DFT results

According to HSE06 hybrid DFT, a pair made of a gallium substitutional on aluminum and a sulfur substitutional on nitrogen (Ga$_{Al}$–S$_{N}$) in AlN (aluminium nitride) (charge 0, spin 1/2, about Cs symmetry, nucleus: Al with 4 N at 1.86 to 1.91 Å, 3.31 Å from the atom with the most spin) (remark: the isotropic part lacks core polarization) has an isotropic ²⁷Al hyperfine coupling a of 37.2 MHz and an axial ²⁷Al hyperfine coupling b (A∥ = a + 2b) of 1.68 MHz.
At the r2SCAN on HSE06 geometries level, a manganese substitutional on aluminum (Mn$_{Al}$) in alpha-aluminium oxide (charge +1, spin 3/2, about C3 symmetry, nucleus: Al with 6 O at 1.84 to 2.02 Å, 3.57 Å from the atom with the most spin, mean of 3 alike) (remark: the isotropic part lacks core polarization) shows an isotropic ²⁷Al hyperfine coupling a of 1.68 MHz and an axial ²⁷Al hyperfine coupling b (A∥ = a + 2b) of 0.58 MHz.